a CuPt₅(110) slab (C2/m, monoclinic) (film thickness 5.3 Å) was studied in HSEsol, where its WF equals 5.71 eV.

an In₃AuBa(100) slab (I4mm, tetragonal) (film thickness 7.1 Å) was studied in HSE06 hybrid DFT, where its WF equals 3.56 eV.

Within HSE06 hybrid DFT, a (110) thin film of AuRhLa₃ (thickness ≈ 12 Å, indices referred to the ordered cell, Y substituted for the outermost La) is found to have a WF of 3.01 eV.

Within DFT (PBEsol), a MoTi₄N₄(100) slab (I4/m, tetragonal) (film thickness 9.9 Å) is found to have a WF of 3.10 eV.

Within DFT (PBEsol), the point defect As_Se in a sheet of hafnium(IV) selenide (1 out of 32) (remark: doubtful) is found to have a WF of 5.62 eV.

The (100) surface of BaAgGaGe2 (I-4m2) (6.9 Å film) was studied in DFT-LDA, where its WF equals 3.72 eV.

Within DFT (PBEsol), the (001) surface of Y2Pt6Al (C2/m) (18.0 Å film) is found to have a WF of 4.79 eV.

Within r2SCAN meta-GGA, an In₄GeS₃(100) slab (Pmmn, orthorhombic) (film thickness 13.9 Å) is found to have a WF of 3.90 eV.